Simulation summary

Task: estimate the r2SCAN result for an O atom (bonded to 3 In and 1 Ga; 2.57 Å from the defect) at interstitial H (charge -1; as H on metal; nearest metals Ga at 1.6 Å, In at 2.8 Å, In at 3.1 Å, In at 3.3 Å and Ga at 3.3 Å) in amorphous In-Ga-Zn-O (In:Ga:Zn = 4:1:1) (remark: such values missed their lab check; a learned potential made the glass; usually not the lowest form at this charge).
Answer: C_Q (e²qQ/h) of ¹⁷O -2.43 MHz and electric-field-gradient (EFG) asymmetry η 0.31

Task: estimate the LAK on r2SCAN geometries result for an O atom (of a hydroxyl; neighbours Zn at 2.00 Å (which has 4 O), Zn at 2.03 Å (3 O), Zn at 2.05 Å (4 O); H at 0.998 Å; 1.0 Å from the defect) at interstitial H (charge -1; as a hydroxyl; nearest metals Zn at 2.4 Å, Zn at 2.4 Å, Zn at 2.4 Å, Zn at 2.7 Å and Ga at 2.9 Å) in amorphous Ga-Zn oxide (Ga:Zn = 1:2) (remark: such values missed their lab check; a learned potential made the glass; it may ionize in a larger cell; metals trap two of the electrons, and in HSE06 such forms are almost never as stable as charge +1; includes a lasting rearrangement of the glass).
Answer: C_Q (e²qQ/h) of ¹⁷O -4.94 MHz and electric-field-gradient (EFG) asymmetry η 0.55